When cubic VKCl₆ (F4̄3m, #216) is calculated with DFT-LDA (remark: doubtful: it includes the strain energy of another functional's geometry), the formation energy from the elements is -1.44 eV/atom.

We ran GGA-PBEsol on the monoclinic SnTi₂Ca₂O₈(100) surface (C2/m, #12) (10.4 Å film) and found that its ionization potential is 3.86 eV.

We ran PBEsol+DMFT on cubic AlFeMnV (F4̄3m, #216) and found that its maximum long-time d-shell magnetic moment in the paramagnetic phase is 0.655 μB and its max. d-shell μ_inst is 1.995 μB.

We ran r²SCAN on a neutral vacant vanadium site (next to 3 C and 3 N) in trigonal VNb₂CN₂ (P3m1, #156) (48-atom cell) and found that its density of states within about 0.4 eV of the Fermi energy is 0.387 states/eV per atom.

We ran HSEsol on the (110) surface of MoRu3Al2 (P4/mmm) (6.3 Å film) (remark: doubtful: it includes the strain energy of another functional's geometry) and found that its surface formation energy is 2.90 J/m².

When a barium dopant on a calcium site in tetragonal Ir₂NbTiCa (I4̄m2, #119) (1 in 5) is calculated with r²SCAN, the substitution energy is 1.03 eV.

When LaAu2Zn2 (I4/mmm) is calculated with GGA-PBEsol, the V/N is 20.3 Å3/atom.

When a 2D form of monoclinic ZrHf₄Se₈Te₂ (Cm, #8) (2 layers) is calculated with r²SCAN+D3(BJ), the ionization potential is 5.17 eV.

We ran OFR2 on a neutral Ga vacancy (site 3 of 6) in Ga6AlSb7 (P1) (28-atom cell, from the pure elements) (remark: doubtful: it includes the strain energy of another functional's geometry) and found that its energy of formation is 2.45 eV.

We ran DFT-LDA on tetragonal PtCaSiGe₂ (I4mm, #107) (remark: doubtful: it includes the strain energy of another functional's geometry) and found that its formation energy from the elements is -0.64 eV/atom.

We ran r²SCAN on Mg3ZnAl (C2/m) and found that its formation energy from the elements is 0.02 eV/atom.

When Lu3Ni2PdPb3 (P-62m) is calculated with MS-PBEl (remark: doubtful: it includes the strain energy of another functional's geometry), the formation energy from the elements is -0.51 eV/atom.

When Al substituting for W in D019 WIr3 (P63/mmc) (1 in 6) is calculated with vdW-DF (remark: doubtful: it includes the strain energy of another functional's geometry), the substitution energy is -1.08 eV.

When a (11-20) film of Zr4GeC2As (about 8 Å thick) is calculated with HSE, the density of states within about 0.2 eV of the Fermi energy is 0.287 states/eV per atom.

We ran r²SCAN on a neutral hydrogen interstitial defect in tetragonal In₉Sc₂Ca (P4/mmm, #123) (24-atom cell) and found that its density of states within about 0.4 eV of the Fermi energy is 0.423 states/eV per atom.

We ran r²SCAN+rVV10 on the (110) surface of Li2NiIn (F-43m) (10.8 Å film) and found that its workfunction is 3.89 eV.

When monoclinic Sc₂YCaSe₄ (P2/m, #10) is calculated with HSE, the density of states within about 0.4 eV of the Fermi energy is 0.407 states/eV per atom.

We ran r²SCAN on a neutral thallium-on-tellurium antisite (site 2 of 4) in orthorhombic SnTl₂Te₅ (Fmmm, #69) (32-atom cell) and found that its mean outward NN displacement Δr around the defect is -0.020 Å and its maximum host-atom displacement is 0.333 Å.

When orthorhombic Al₄CoTi (Amm2, #38) is calculated with r²SCAN+rVV10, the density of states within about 0.4 eV of the Fermi energy is 0.531 states/eV per atom.

We ran PET-OMat-S (machine-learned potential) on rhombohedral Ge₅SSe₃Te (R3m, #160) (remark: without LO-TO splitting) and found that its ω_max(Γ) is 245 cm⁻¹.

We ran r²SCAN+rVV10 on the (11-20) surface of CaYSeS (R3m) (9.9 Å film) and found that its workfunction is 2.39 eV.

We ran r²SCAN+D3(BJ)-ATM+SOC on the (010) surface of Ga2SSeTe (Cm) (7.8 Å film) (remark: doubtful: it includes the strain energy of another functional's geometry) and found that its surface formation energy is 0.39 J/m².

When an aluminum dopant on a zinc site in tetragonal ZnAu₂Pt (P4mm, #99) (1 in 8) is calculated with r²SCAN+rVV10, the substitution energy is -0.94 eV.

When Se3S5 (P1) is calculated with rev-vdW-DF2, the formation energy from the elements is -0.02 eV/atom.

When a neutral vacant sulfur site (next to 1 Cu, 2 Ni and 1 S) in rhombohedral CuNi₃S₈ (R3̄, #148) (24-atom cell, from the pure elements) is calculated with MACE-MPA-0 (machine-learned potential), the energy of formation is 0.69 eV.

We ran HSE on BaPbCu4O4 (I-4m2) (remark: doubtful: two programs disagree under PBEsol) and found that its c lattice constant is 9.940 Å.

We ran r²SCAN+SOC on the (101) surface of Ba4SnP (P4/mmm) (13.7 Å film) and found that its density of states within about 0.2 eV of the Fermi energy is 0.578 states/eV per atom.

When the (111) surface of Pd (Fm-3m) (17.9 Å film) is calculated with r²SCAN, the average nearest-neighbor distance is 2.760 Å, the vertical distance between the film's topmost and bottommost nuclei is 15.78 Å and the smallest interatomic separation is 2.757 Å.

We ran r²SCAN on hexagonal Cu₃Ir (P6₃/mmc, #194) and found that its formation energy from the elements is 0.15 eV/atom.

We ran GGA-PBEsol on a (110) surface slab of MoNb (about 9 Å thick) and found that its workfunction is 4.50 eV.

When the monoclinic TlBeCl₃(110) surface (C2/m, #12) (13.5 Å film) is calculated with TASK, the conduction band minimum below the vacuum level is 1.09 eV.

When trigonal MoNa₂F₆ (P3̄1m, #162) is calculated with HSE, the net magnetization is 0.22 μB/atom.